rev-vdW-DF2 on r2SCAN+rVV10 geometries run on Au adatom on a free-standing 1T-HfS₂ monolayer with a nearest-neighbour S divacancy across the layer, one vacancy in the top and one in the bottom face (remark: the same calculation in r2SCAN+rVV10 missed its lab check) finished: binding energy (at its deepest site, against the free atom, positive if bound) = 4.34 eV, energy relative to the free atom (at the transition state for passing through) = -2.92 eV, energy relative to an adatom on the pristine sheet (at its deepest site) = -3.16 eV, energy relative to an adatom on the pristine sheet (at the transition state for passing through) = -1.74 eV
RPBE on r2SCAN+rVV10 geometries run on one Mg atom on free-standing graphene with a six-atom hole (one ring) whose 6 rim atoms each carry one F (remark: the same calculation in r2SCAN+rVV10 missed its lab check; a lower state that displaces an atom of the sheet isn't counted) finished: binding energy (at its deepest site, against the free atom, positive if bound) = 0.12 eV, energy relative to an adatom on the pristine sheet (at its deepest site) = -0.17 eV
RPBE on rescaled r2SCAN geometries run on Cu (Fm-3m), Ru-F pair (Ru on Cu's site and F on Cu's site), 108-site supercell, 2.26 Å apart, on lattice sites 2.53 Å apart, sharing 2 host neighbours (remark: the same calculation in r2SCAN missed its lab check on indium's pairs in Cu and Ag) finished: binding energy (positive if they attract) = -0.210 eV
r2SCAN+rVV10 run on isolated Al atom on free-standing monolayer h-BN with a four-atom hole (one N and its 3 neighbours) passivated by one H on each of its 6 rim atoms (remark: this method missed its lab check) finished: binding energy (at its deepest site, against the free atom, positive if bound) = 0.47 eV, energy relative to the free atom (at the transition state for passing through) = 0.50 eV, energy relative to bulk Al (at its deepest site) = 3.27 eV, energy relative to bulk Al (at the transition state for passing through) = 4.23 eV, energy relative to an adatom on the pristine sheet (at its deepest site) = -0.17 eV, energy relative to an adatom on the pristine sheet (at the transition state for passing through) = 0.80 eV